First-principles data

| Crystal | Space group | Case | Method | Remark | Result |
|---|---|---|---|---|---|
| gaseous Sc(SH) | - | name: (sulfanyl)scandium | r2SCAN-D4//ωB97X-D3(BJ) | a ground state's spin is unsure | electronic energy of the triplet relative to the singlet -0.02 eV |
| 8-formula-unit anatase TiO$_2$ cell containing 2 In_Ti and 2 Cl_O | - | Cm symmetry, lowest in energy of the configurations tested, zero-stress cell, axes as in ideal anatase (a ≤ b), single domain at constant strain and 0 K | DFT (LDA) | the same calculation in r2SCAN+rVV10 missed its lab check; the anatase cell is probably only metastable | mean static permittivity 16.7; static permittivity along a 20.3; static permittivity along b 13.7; static permittivity along c 16.2 |
| SiF$_3$I(a) → SiF$_3$(a) + I(a) step on the C49-TiSi$_2$(021) slab terminated by Si (bulk cell with a < c < b) | - | - | optB88-vdW//rev-vdW-DF2 | the same calculation in rev-vdW-DF2 missed its lab check | activation barrier from the adsorbed reactant 0.30 eV; energy of the transition state relative to the gas-phase reactant -0.10 eV |
| regular O atom near the interface between a-Al$_2$O$_3$ and the bixbyite-structure In$_2$O$_3$(001) beneath it | - | 5.1 Å into the amorphous Al2O3 from interface 2, total charge +1, reaction: O-H → H on another O, sought towards the channel's middle | HSE06 + transition-state theory with a kT/h prefactor | one path at one site in one model; the reactants have a lower arrangement; not checked against measurements | log10 of the zero-point-corrected forward rate per second (at 125 °C) 8.5; log10 of the zero-point-corrected forward rate per second (at 400 °C) 10.5 |
| amorphous InGaZnO4 with 6.9 OH per nm² | - | reaction O-H* + O-WF5* → (O)2WF4* + HF (later ligand exchange; following O-H* + WF6 → O-WF5* + HF; the grafted W is bonded to one O and one OH of the surface), 1.16 nm² cell | transition-state theory on HSE06-D3(BJ)//r2SCAN+rVV10 | r2SCAN+rVV10 missed its lab check on barriers; one patch of a glass that a learned potential made | log10 of the rate constant of crossing the barrier in s⁻¹ (100 °C) 2.0; log10 of the rate constant of crossing the barrier in s⁻¹ (200 °C) 4.3; log10 of the rate constant of crossing the barrier in s⁻¹ (300 °C) 5.8; log10 of the rate constant of crossing the barrier in s⁻¹ (400 °C) 6.9 |
| the gas-phase reaction TeH(OEt) → TeH + OEt | - | - | PBE0-D3(BJ) | not checked against measurements; spin-orbit coupling is treated only roughly | bond dissociation enthalpy at 298 K 186.9 kJ/mol; reaction entropy at 298 K and 1 bar 153 J/(mol K) |
| Mo(CH$_2$CHCH$_2$)_ads → Mo_ads + CH$_2$CHCH$_2$_ads on molybdenum (110) | - | - | r2SCAN+rVV10//rev-vdW-DF2 | this method puts whole depositions too far uphill | reaction energy (each species adsorbed separately) -0.14 eV |
| reaction HCl* → Cl* + H* on Al/Sc-terminated Al3Sc(111) precovered with 8.6 Cl per nm² | - | slab area 1.16 × 10⁻¹⁴ cm² per cell | RPBE//rev-vdW-DF2 | the reactant is unbound in this method, so this means little | activation barrier from the adsorbed reactant 0.67 eV |
| elemental silicon (Si) | - | Pb$_{\mathrm{Si}}$ defect, uncharged defects, concentration 1×10^20 cm^-3 | r2SCAN + T-matrix and Boltzmann transport | this method missed its lab check | reduction of the lattice thermal conductivity at 300 K 64 %; added thermal resistivity at 300 K 11 m K/kW |
| amorphous HfO2 with 6.7 OH per nm² | - | reaction O-[C5H13O2Si]* + Ru(EtCp)2 → O-Ru(EtCp)* + [C5H13O2Si]EtCp* (Ru(EtCp)2 = bis(ethylcyclopentadienyl)ruthenium) at a full inhibitor layer of trimethoxy(propyl)silane (bound by Si(nPr)(OMe)3 + H* → SiC5H13O2* + CH4O; 2.5 per nm²), less one molecule per cell,, 1.19 nm² cell | rev-vdW-DF2//r2SCAN+rVV10 | not checked against measurements; from a constrained structure, not a true saddle; one patch of a glass that a learned potential made | transition-state energy (relative to the separated reactants) 4.71 eV; activation barrier (from the adsorbed state) 5.61 eV |
| gas-phase abstraction Ru(CH2CHCHCH2)(PhEt) + H → Ru(cyclo[C(CH2CH2)CHCHCHCHCH])(CH2CHCHCH2) + H2 | - | PhEt: ethylbenzene | PW6B95-D3(BJ)//ωB97X-D3(BJ) | the same calculation in ωB97M-V missed its lab check on transition metals' reaction enthalpies | reaction enthalpy at 298 K -12.5 kJ/mol |
| bare Cu2O(111) | - | ordered monolayer of the phosphonic acid C6H7O3P (R-PO(OH)2 → RPO3H* + H*, R = phenyl, H* on a surface anion), 4.84 molecules per nm², 3 per cell | rev-vdW-DF2 | not checked against measurements; a non-stoichiometric surface may be more stable; not every molecule is bonded to the surface; protons moved, so the layer isn't quite the equation's product; includes a rearrangement of the surface | reaction energy per molecule (from the uncoated surface and the gas, negative if favourable) -2.19 eV; reaction energy per area (from the uncoated surface and the gas, negative if favourable) -10.6 eV/nm² |
| the reaction MoNCl3* → MoNCl2* + Cl* on Mo/N-terminated β-Mo2N(001) | - | - | harmonic transition-state theory on r2SCAN+rVV10//rev-vdW-DF2 | the same calculation in rev-vdW-DF2 missed its lab check on barriers | log10 of the forward rate constant in s⁻¹ (200 °C) 10.9; log10 of the forward rate constant in s⁻¹ (300 °C) 11.2; log10 of the forward rate constant in s⁻¹ (400 °C) 11.5; log10 of the backward rate constant in s⁻¹ (300 °C, per site at unit coverages) 12.3 |
| [Ru(C$_6$H$_{15}$NO$_3$)(H$_2$O)$_3$]³⁺ dissolved in water | - | octahedral, doublet, ligand bound by 2 alcohol OH and 1 amine N, protonated at alcohol O and coordinated alcohol O ×2; ligand, in any protonation state: triethanolamine | B3LYP-D4/C-PCM with no outer waters | - | highest harmonic wavenumber 3790 cm-1 |
| free-standing fluorite-type CeO$_2$ (Fm-3m) nanosheet with (110) faces and 3 cation layers | - | nothing adsorbed on either face | r2SCAN+rVV10 | this method missed its lab check | change from the bulk in the spacing between cation layers 1 and 2 (counted from the surface, mean of both faces) -6.4 % |
| layered hexagonal GaN doped with 16.7 cat% Lu, held flat | - | wz (0001) in-plane lattice, ε$_∥$ = +3%, 1 SQS, Ga$_{40}$Lu$_8$N$_{48}$ | DFT-r2SCAN | not checked against measurements | lattice constant a 3.371 Å; lattice constant c 4.803 Å |
| α-quartz silicon dioxide | P3$_2$21, trigonal | Mg$_{\mathrm{Si}}$–V$_{\mathrm{O}}$ complex, charge -1, spin 1/2, about C1 symmetry, nucleus: O with 1 Si at 1.56 Å and 1 Mg at 1.84 Å, 3.38 Å from the atom with the most spin | DFT-HSE06 | - | net p spin on the atom (in its PAW sphere) 0.014 electrons |
| the fourth intermediate in the aqueous cleavage of the Si-N bond of Si(NH2)2F-NHSiH3 (a cluster model of silicon nitride) by F⁻ | - | 4 further explicit waters, etchant at 1 mol/L, associative path; at this point: adduct | B3LYP-D4/C-PCM | - | Si-N distance (bond to the leaving group) 2.026 Å; Si-O distance (new bond) 1.745 Å; angle between the new bond and the bond to the leaving group 91 degrees |
| rutile TiO2 with 6 Hf for Ti in 8 formula units | - | one quasi-random cell, stress-free, space group Cm, the ideal rutile cell's axes a ≤ b, single domain at 0 K and fixed strain | DFT-PBEsol | the same calculation in r2SCAN+rVV10 missed its lab check; the cell is polar, so this may be a frozen ferroelectric's response; undoped rutile TiO2 comes out much too soft | permittivity between fields of ±1 MV/cm (along c) 39.4; polarization induced by 1 MV/cm (along c, in the stiffer sense) 3.40 μC/cm²; energy density stored at 1 MV/cm (along c, in the stiffer sense) 1.69 J/cm³; polarization induced by 1 MV/cm (along c, in the softer sense) 3.40 μC/cm²; energy density stored at 1 MV/cm (along c, in the softer sense) 1.70 J/cm³ |
| gaseous Mg(SH) | - | name: (sulfanyl)magnesium | binary-encounter-Bethe (BEB) theory on Hartree-Fock orbitals with an ωB97M-V threshold | not checked against measurements | peak total electron-impact ionization cross section 8.17 Å²; electron energy at the peak of the ionization cross section 48 eV |
| beta-trisilicon tetranitride | - | vanadium substitutional on Si | r2SCAN with HSE06 band edges | this method missed its lab check on levels | zero phonon line (hole capture at charge -1) 3.04 eV; relaxation energy (hole capture at charge -1) 0.75 eV; mean phonon energy (hole capture at charge -1) 102 meV; lower bound on the Huang Rhys factor (hole capture at charge -1) 7.3; classical barrier to nonradiative capture (hole capture at charge -1) 1.77 eV; emission width at 300 K (hole capture at charge -1) 0.66 eV |
| gas-phase reaction RhI2 → RhI + I | - | - | ωB97M-V//PBE0-D3(BJ) | not checked against measurements; a ground state's spin is unsure; spin-orbit coupling is treated only roughly | bond dissociation enthalpy at 298 K 163.4 kJ/mol; Gibbs energy of reaction at 298 K and 1 bar 128 kJ/mol; Gibbs energy of reaction at 500 K and 1 bar 101 kJ/mol; Gibbs energy of reaction at 700 K and 1 bar 74 kJ/mol |
| B-tantalum(V) oxide | - | Li$_{\mathrm{Ta}}$ defect, using elemental reference phases for the atomic chemical potentials | rev-vdW-DF2 with HSE06 band edges | not checked against measurements | formation energy with Fermi level in mid gap 7.71 eV; most stable charge with Fermi level in mid gap -4 e |
| zinc- and tungsten-codoped wurtzite GaN, with 6.25% and 2.08% of cation sites occupied, respectively | - | stress-free, Ga$_{44}$Zn$_3$WN$_{48}$ SQS supercell, one configuration, monodomain | r2SCAN+rVV10 | this method missed its lab check | piezoelectric constant d33 2.9 pm/V; piezoelectric constant d31 -1.5 pm/V; piezoelectric constant d15 -3.2 pm/V; piezoelectric constant d33,f of a clamped film (along c) 2.08 pm/V |
| gas-phase reaction GeCl4 → GeCl3 + Cl | - | - | r2SCAN-D4//PBE0-D3(BJ) | - | bond dissociation enthalpy at 298 K 359.3 kJ/mol |
| hcp-Ru STGB (10$\bar{1}$2)[1$\bar{2}$10] with Al solute | - | area per solute atom of 0.69 nm² | DFT-r2SCAN | not checked against measurements | free-surface segregation energy from a substitutional site in bulk Ru (negative if bound) (solute at its most stable site on either fracture surface) -1.17 eV |
| one Au atom on free-standing pristine hexagonal bilayer SiO2 | - | - | RPBE on r2SCAN+rVV10 geometries | the same calculation in r2SCAN+rVV10 missed its lab check | binding energy (at its deepest site, against the free atom, positive if bound) -0.81 eV; energy relative to the free atom (at the transition state for passing through) 1.44 eV |
| near-interface O vacancy with 2 N substituted for 2 O beside it, for amorphous Al$_2$O$_3$ on amorphous InGaZnO$_4$ | - | 0.2 Å from interface 1 on the amorphous InGaZnO$_4$ side | DFT-HSE06 | one site in one model; one charge is only metastable; the defect moves or rebonds away from this site; includes a wider rearrangement of the stack; this method missed its lab check | transition level above valence band of amorphous InGaZnO4 (+2/+1) 2.78 eV |
| CH$_3$C on Si-terminated tetragonal WSi$_2$(112) | - | - | r2SCAN+rVV10//rev-vdW-DF2 | the same calculation in rev-vdW-DF2 missed its lab check | formation energy (against CH4(g) and H2(g)) 1.50 eV |
| intermediate of the gas-phase oxidative addition RhCp(CO) + CH4 → RhH(CH3)Cp(CO) | - | singlet, both breaking and forming bonds present | r2SCAN-D4//ωB97X-D3(BJ) | not checked against measurements | enthalpy at 298 K relative to the separated reactants -53.1 kJ/mol |
| SiFN(CH$_3$)$_2$* dissociation to N(CH$_3$)$_2$* + SiF* on Mo$_3$Si(110)-Si | - | - | rev-vdW-DF2 | this method missed its lab check | activation barrier from the adsorbed reactant 0.77 eV |
| interstitial H in amorphous In-Ga-Zn oxide (In:Ga:Zn = 3:1:2) | - | 168-atom sample no. 5 | HSE06 (relaxed in HSE06) + transition-state theory with r2SCAN prefactors | a learned potential made the glass; the activation energy is too high, to judge by measurements; the highest saddle's energy is only estimated | activation energy of the defect's diffusivity (charge +1, 100 to 400 °C) 1.14 eV; log10 of the diffusivity's Arrhenius prefactor in cm²/s (charge +1, 100 to 400 °C) -1.3 |